Sc2MgB6 (space group Cmmm) by r2SCAN → G 178 GPa, elastic modulus 403 GPa
MgNiB8O14 (space group Amm2), temperature: 300 by r2SCAN+U (remark: without scattering by spins) → lattice thermal conductivity along the most conductive direction at room temperature (BTE, r2SCAN+U) 33.28 W/m·K, r2SCAN+U BTE mean phonon thermal conductivity at room temperature neglecting phonon-isotope scattering 31.12 W/m·K, BTE-calculated LTC along the a axis at room temperature using r2SCAN+U 33.28 W/m·K, lattice contribution to the thermal conductivity along b at room temperature (Peierls–Boltzmann equation, r2SCAN with a Hubbard U correction) 28.09 W/m·K, κL along c at room temperature (r2SCAN+U, phonon BTE) 29.22 W/m·K